Computed values

decomposition of surface-bound Mo(C6H6) to Mo* and C6H6* on Si-terminated Mo3Si (110); rev-vdW-DF2 (remark: a much lower path may exist; DFT didn't follow the whole path); r(Mo···C) of the scissile bond in the transition structure 3.40 Å; magnitude of the imaginary vibrational wavenumber at the saddle point, slab kept rigid 48 1/cm; q_ads(TS), net Bader charge -1.17 e; zero-point energy correction to the forward activation energy -0.06 eV
tetragonal perovskite barium titanium oxide, N_O, substitutional on Wyckoff site 2c, surrounded by 2 titanium atoms at a mean 1.99 Å, atoms taken from and returned to the pure elements; rev-vdW-DF2 with HSE06 band edges (remark: the perfect host is probably unstable at 0 K; not checked against measurements); formation energy (E_F = E_g/2) 4.82 eV; defect charge state q (E_F at midgap) -1 e
lone Mo adatom on an Ir-doped Mo(110) surface (1/4 of top-layer sites substituted); GGA-PBEsol (remark: the same calculation in r2SCAN+rVV10 missed its lab check on metal adatoms; the added element's arrangement is assumed); adsorption energy referenced to the isolated gas-phase atom (negative if bound) -6.192 eV
Si(100)-2×1 surface saturated with H–Si–Si–NH2 dimers, all oriented the same way within a row, C atom (in C9H24HfN3; bonded to 3 H and N; one of 3 alike) of the adsorbed product of the step N-H* + Hf(NEtMe)4 → N-Hf(NEtMe)3* + HNEtMe, adsorbed at an areal density of 0.85/nm²; PBEsol ΔSCF on r²SCAN+rVV10 geometries (remark: its lab check passed, but had no case like this; the product may have lower forms); C 1s BE (vs. E_vac of the adsorbate-free surface, one-point calibration to experiment) 289.62 eV
monoclinic IGZO (P2/m, #10), V_O, chemically ordered cations, lowest-energy relaxed structure in each charge state; r²SCAN (remark: not checked against measurements); defect relaxation volume for q = 0 -5.1 Å3; dE_f/dε for biaxial strain in the (001) plane, tension positive, q = 0 138 meV/%; slope of defect formation energy vs. axial tensile strain, uniaxial stress in the [100] direction, q = 0 45 meV/%
C diffusion into the Ru(10-10) surface, 1.4 C nm⁻², initial state: lowest-energy site ≤ 2.15 Å deep, final state: lowest-energy site 2.15–4.3 Å deep; r²SCAN+rVV10 on rescaled rev-vdW-DF2 geometries; overall activation barrier E_a (not ZPE-corrected) 2.21 eV
adsorbed Ru(C2H5)Cl3 on Al-terminated RuAl(100); rev-vdW-DF2; r(C–H) within the adsorbate 1.16 Å; maximum Ru-Cl bond length within the adsorbate 2.54 Å
OH-terminated α-cristobalite SiO2(101), 4.9 single SiOH/nm², reaction O-H* + Ir(MeCp)(chd) → O-Ir(chd)* + MeCpH (first ligand exchange; chd = 1,3-cyclohexadiene), 1.63 nm² surface cell; RPBE//r²SCAN+rVV10 (remark: not checked against measurements); adsorption energy before reaction (negative if bound) 0.30 eV; reaction energy from separated reactants to separated products 1.34 eV; ΔE_rxn from the separated reactants to the separated products, at the most favourable site found 1.26 eV; reaction energy excluding product desorption (separated reactants to adsorbed products) 1.35 eV; E_des of the gaseous product -0.01 eV
anatase TiO2 with 2 In for Ti and 1 Mo for Ti in 8 formula units, lowest arrangement found, stress-free, space group P1, the ideal anatase cell's axes a ≤ b, single domain at 0 K and fixed strain; r²SCAN+rVV10 with PBEsol's Born charges and ε∞ (remark: this method missed its lab check; the cell is polar, so this may be a frozen ferroelectric's response); smallest eigenvalue of the static dielectric tensor 19.4; middle eigenvalue of ε_static 34.3; static relative permittivity ε_r (maximum principal value) 67.7
layered hexagonal AlN alloyed with Sc (25% of the cation sublattice), flat layers imposed, fully relaxed, single Al36Sc12N48 SQS; r²SCAN; unit-cell edge length a 3.397 Å; lattice constant c 4.255 Å
zincblende gallium(III) arsenide (F-43m, #216), Bi_As, uncharged defects, concentration 1×10^20 cm^-3; HSE06 (partly with r²SCAN force constants) + T-matrix and Boltzmann transport (remark: the same calculation in r2SCAN missed its lab check); average phonon-defect scattering rate at 0.5 THz 0.047 ns⁻¹; average phonon-defect scattering rate at 1 THz 1.4 ns⁻¹; average phonon-defect scattering rate at 1.5 THz 61 ns⁻¹; average phonon-defect scattering rate at 2 THz 60 ns⁻¹; average phonon-defect scattering rate at 3 THz 38 ns⁻¹; average phonon-defect scattering rate at 4 THz 8.7 ns⁻¹
beta-gallium oxide (C2/m), Tc substituting for Ga, on the Ga site with 6 O neighbours at a mean 2.00 Å, net spin 3 μB at charge +1 and 2 μB at charge 0; HISS (remark: the host also self-traps holes; such values missed their lab check); photon energy of vertical emission on hole capture at charge 0, if radiative 3.10 eV; vertical photoionization energy for hole emission from charge state +1 4.96 eV
Ti at the Σ5 [001] symmetric tilt grain boundary with (310) boundary plane in fcc Al, boundary loaded with 0.99 solute atoms per nm²; RPBE (remark: the same calculation in r2SCAN missed its lab check; the solute's site lies off the boundary plane); minimum segregation energy over all sites, relative to the most stable bulk Al site (negative if bound) 0.06 eV
an adlayer of C2H5 on Ir(111), 1.03 nm² cell; RPBE//rev-vdW-DF2; adlayer formation energy per adsorbate at 1.0/nm², with gaseous CH4 and H2 as reference states 1.58 eV; adlayer formation energy per adsorbate at 1.9/nm², with gaseous CH4 and H2 as reference states 1.59 eV; adlayer formation energy per adsorbate at 2.9/nm², with gaseous CH4 and H2 as reference states 1.59 eV; adlayer formation energy per adsorbate at 3.9/nm², with gaseous CH4 and H2 as reference states 1.60 eV; adlayer formation energy per adsorbate at 4.8/nm², with gaseous CH4 and H2 as reference states 1.77 eV; adlayer formation energy per adsorbate at 5.8/nm², with gaseous CH4 and H2 as reference states 1.96 eV
pristine rhodium (111) substrate, Cl atom (in Cl5W; bonded to W, and to Rh of the surface; one of 3 alike) of reacted WCl6 (split into Cl5W (on Rh) and Cl (on Rh)), adsorbed at an areal density of 1.01/nm²; PBEsol ΔSCF on r²SCAN+rVV10 geometries (remark: its lab check passed, but had no case like this; other products may be lower); Cl 2p3/2 XPS peak position on a Fermi-referenced binding-energy scale calibrated with one measured line 198.65 eV
perovskite SrTiO3 with 1 Zn for Sr in 8 formula units, stress-free, space group Amm2, pseudocubic axes a ≤ b ≤ c, single domain at 0 K and fixed strain; LDA (remark: the same calculation in r2SCAN+rVV10 missed its lab check; the cell is polar, so this may be a frozen ferroelectric's response; omits the quantum motion that keeps real SrTiO3 non-polar); large-signal permittivity along a over ±1 MV/cm 115; P_a(1 MV/cm) − P_a(0) 10.08 μC cm⁻²; stored energy density at 1 MV/cm along a 4.56 J/cm³
wurtzite zinc(II) oxide (P6_3mc, #186), V_Zn-V_O, charge +1, spin 1/2, about C1 symmetry, nucleus: O with 4 Zn at 1.96 to 1.98 Å, 3.02 Å from the atom with the most spin; HSE; local p-channel spin population (PAW-sphere projection) 0.026 electrons
(11-20)-plane 180° domain wall of wz-Al0.958Sc0.042N, armchair inversion domain boundary, single random configuration of 240 sites; r²SCAN+rVV10; Al mean bond length (domain interior) 1.892 Å; Sc mean bond length (domain interior) 2.049 Å; l_av(Al), domain wall 1.885 Å; l_av(Sc), domain wall 2.046 Å
gas-phase dissociation ZnCl2(py) → ZnCl2 + pyridine, py: pyridine; PBE0-D3(BJ)//ωB97X-D3(BJ) (remark: not checked against measurements); 0 K bond dissociation energy 1.11 eV
gas-phase dissociative electron attachment e⁻ + WCp → W + Cp⁻; PBE0-D3(BJ)//ωB97X-D3(BJ) (remark: not checked against measurements; a ground state's spin is unsure; a structure keeps a stray imaginary mode); E_th (thermochemical, 0 K) 1.58 eV
a free-standing (211) film of 3 cation layers cut from antipolar orthorhombic (Pbca) HfO2, indexed on a 10.0 × 5.2 × 5.0 Å cell, bare; r²SCAN+rVV10 (remark: not checked against measurements); longitudinal surface stress along the 7.25 Å edge of the surface cell (negative if compressive) 3.91 N/m; surface stress f_⊥ (perpendicular to the 7.25 Å cell edge, positive for tension) 4.08 N/m; absolute off-diagonal component of the surface stress tensor, with one axis along the 7.25 Å cell edge 0.15 N/m
reaction H3PO4 + Ta(O)(OH)2(OTa(O)(OH)2) → Ta(O)(OH)2(OP(O)(OH)2) + Ta(O)(OH)3 in aqueous solution, 1 M undissociated species in pure water, implicit solvent only; PBE0-D3(BJ)/SMD//B3LYP-D4 (remark: checked against only a few measurements); ΔG of reaction (25 °C) 2.4 kJ/mol
Ru/o-ZrO2/Ru stack in short circuit ((001)-oriented Pca2_1 film, (0001)-oriented metal), 8 cation planes thick, hcp Ru strained to fit the film, abrupt single-domain model, polarization counted from cubic fluorite, at the interface that the polarization points toward; r²SCAN+rVV10 (remark: not checked against measurements; the electrode is strained by up to 5.5%); interplanar distance from the film's interfacial cation layer to the nearest electrode plane 2.54 Å; Δz_buckling (first electrode layer) 0.29 Å; net Bader charge on the half of the electrode adjacent to the interface -1.38 e/nm²; avg. Bader charge, outermost film O -1.25 e; largest outward offset of the film's O from its terminal cation layer 0.47 Å
β-Si3N4(0001) terminated with 6.0 Cl/nm² and 6.0 NH/nm², butanethiol adsorbed, 1.50 nm² surface unit cell, gas-phase pressure of 10 Pa; transition-state theory on HSE06-D3(BJ)//r²SCAN+rVV10 (remark: not checked against measurements); log10(θ) at adsorption-desorption equilibrium for the intact molecule, 250 °C, reactions ignored -9.0